At the r2SCAN+rVV10 level, F/GaAs(110) with 4.4 F atoms nm⁻² adsorbed on the originally clean surface (1.35 nm² slab cell) (remark: a rebuilt layer, which a real surface needn't reach; from a provisional projection) shows a mean ICOHP for F-Ga pairs where the added F binds to 2 Ga of -4.32 eV and an avg. F-Ga bond order from ICOBI, added F on 2 Ga of 0.41.